Simulation summary

## monoclinic C16H12CoN6S2 (201) [C2/c], outermost layer H, subsurface S (out of C2HNS), H (out of C2HNS), C (out of CH), C2H, H (out of CHN), half a plane of H2N2, CN (out of CHN), C, H (out of CH), C, H, C2NS (out of C2HNS), Co, C2HN (out of C2HNS) and C, from the bulk band edges
HSE results
ionization potential (IP): 5.91 eV